DFT-r2SCAN predicts that ScTaC2 (#141) has a volume of 11.6 Å3/atom.
r2SCAN+rVV10 gives anorpiment (As2S3) (P-1) a mass density of 3.31 g/cc, an E_hull (compound itself excluded from the hull) of 6 meV per atom and a crystal binding energy relative to isolated atoms of 3.24 eV/atom. As measured, As2S3 (phase not stated) has a density of 3.49 g/cm³ and a cohesive energy of 3.32 eV per atom (heats of formation).
r2SCAN+rVV10 gives TlGe3SbTe5 (#8) a G-modulus of 17 GPa and a Young's modulus of 44 GPa.
DFT-HSE06 predicts that LiCaI3 (#11) has a computed smallest direct band-gap energy Eg,dir of 4.77 eV.
DFT-r2SCAN predicts that Sc3FeAl3Ge2 (P-62m) has a max. atomic moment of 1.56 μ_B, a saturation magnetisation μ_0M_s of 0.00 T, an unsigned degree of spin polarisation at EF of 0.00 % and an energy of the lowest non-ferromagnetic order relative to the ferromagnetic state of -52 meV per magnetic atom.
r2SCAN+U gives SrMn7O12 (Im-3) a mass density of 5.39 g/cc, an E_hull (compound itself excluded from the hull) of -12 meV per atom and a N(EF) of 0.12 per eV per atom.
derived from the RPA on the spins' coupling (on r2SCAN+U's orbitals) predicts that Co2Mn3O8 (#31) has a RPA stabilization energy of the lowest antiferro- or ferrimagnetic order over FM of 67 meV per magnetic atom.
r2SCAN+rVV10 predicts that stannite-type Cu2HgGeTe4 has a net spin moment of 0.00 μB/atom.